First-principles data

harmonic transition-state theory on rev-vdW-DF2 gives AlH(CH₃)₂F(ads) → Al(CH₃)₂F(ads) + H(ads) on RuAl(100) (Al termination, F precoverage 13.0 nm⁻²) (lateral cell area: 1.07 nm²) (remark: this method missed its lab check on clean surfaces' barriers; the layer rearranges into a higher form than its reference, and a lower one may exist; an adsorbed state may be short-lived; the surface itself rearranges; no saddle, and the path may rise further) a log10 of the backward rate constant in s⁻¹ (300 °C, per site at unit coverages) of 12.7.
harmonic transition-state theory on r²SCAN+rVV10//rev-vdW-DF2 gives the reaction Cu(Me-amd)* → Cu* + Me-amd* on Al-terminated θ-CuAl2(001) (Me-amd: N,N'-dimethylacetamidinate) (remark: the same calculation in rev-vdW-DF2 missed its lab check on barriers; the surface itself rearranges; no saddle, as the path falls straight to the products) a log10 of the backward rate constant in s⁻¹ (300 °C, per site at unit coverages) of 5.0.
harmonic transition-state theory on RPBE//rev-vdW-DF2 gives SiCl₃F_ads → SiCl₂F_ads + Cl_ads on silicon-terminated TiSi₂(111) with the C54 structure a log10 of the backward rate constant in s⁻¹ (300 °C, per site at unit coverages) of 2.6 and a log10 of the reaction probability per collision from the gas (300 °C) of -13.9.
harmonic transition-state theory on rev-vdW-DF2 predicts that the reaction Al(iPr-amd)I2* → Al(iPr-amd)I* + I* on Al/Co-terminated CoAl(110) (iPr-amd: N,N'-diisopropylacetamidinate) (remark: this method missed its lab check on barriers; a bond is so stretched that an adsorbate may be little more than its pieces; the program warned about an electronic state) has a log10 of the backward rate constant in s⁻¹ (300 °C, per site at unit coverages) of 7.6.
harmonic transition-state theory on optB88-vdW//rev-vdW-DF2 gives the reaction SiH4* → SiH3* + H* on Mo(110) precovered with 1.7 (CH3)3CN per nm² (1.75 nm² cell) (remark: the same calculation in rev-vdW-DF2 missed its lab check on clean surfaces' barriers; an adsorbed state may be short-lived; no saddle was found on the path) a log10 of the backward rate constant in s⁻¹ (300 °C, per site at unit coverages) of 9.8.
harmonic transition-state theory on optB88-vdW//rev-vdW-DF2 gives the reaction CNH* → NH* + C* on Ni/Si-terminated NiSi(111) (remark: the same calculation in rev-vdW-DF2 missed its lab check on barriers; the surface itself rearranges) a log10 of the backward rate constant in s⁻¹ (300 °C, per site at unit coverages) of -2.8.
harmonic transition-state theory on rev-vdW-DF2 gives the reaction HCO* → CO* + H* on Ru(10-15) (remark: this method missed its lab check on barriers) a log10 of the backward rate constant in s⁻¹ (300 °C, per site at unit coverages) of 6.1.
harmonic transition-state theory on optB88-vdW//rev-vdW-DF2 predicts that the reaction CpH* → (Cp)* + H* on Al-terminated Al3Ta(110) (remark: the same calculation in rev-vdW-DF2 missed its lab check on barriers; a lower minimum than the products' lies just after the saddle) has a log10 of the backward rate constant in s⁻¹ (300 °C, per site at unit coverages) of 6.1.
harmonic transition-state theory on optB88-vdW//rev-vdW-DF2 gives the reaction SiHI* → SiI* + H* on Si-terminated hexagonal MoSi2(10-11) (remark: the same calculation in rev-vdW-DF2 missed its lab check on barriers; no saddle was found on the path) a log10 of the backward rate constant in s⁻¹ (300 °C, per site at unit coverages) of 8.3.
harmonic transition-state theory on r²SCAN+rVV10//rev-vdW-DF2 predicts that the splitting of adsorbed SiN into nitrogen and silicon adatoms on the nickel-terminated (100) face of delta-phase Ni₂Si (axes chosen so that b < a < c) (remark: the same calculation in rev-vdW-DF2 missed its lab check on barriers; the surface itself rearranges) has a log10 of the backward rate constant in s⁻¹ (300 °C, per site at unit coverages) of 7.8.
harmonic transition-state theory on rev-vdW-DF2 gives the dissociation of SiH₃N(C(CH₃)(NCH₃))(CH₃)* into SiH₂N(C(CH₃)(NCH₃))(CH₃)* and H* on Ir(111) (remark: this method missed its lab check on barriers; it probably has a faster way to split; no saddle, as the path falls straight to the products; a reactant or product has no intact minimum; further bonds break past the saddle) a log10 of the backward rate constant in s⁻¹ (300 °C, per site at unit coverages) of 11.8.
harmonic transition-state theory on optB88-vdW//rev-vdW-DF2 predicts that the reaction Al(CH3)2* + WF6* → Al(CH3)2F* + WF5* on W(110) (remark: the same calculation in rev-vdW-DF2 missed its lab check on barriers; a bond is so stretched that an adsorbate may be little more than its pieces; only an estimate, as no saddle converged) has a log10 of the backward rate constant in s⁻¹ (300 °C, per site at unit coverages) of -6.2.